DFT results

HSE06 predicts that AgCuGa2 (I-4m2) (remark: doubtful: it includes the strain energy of another functional's geometry) has a heat of formation of 0.03 eV/atom.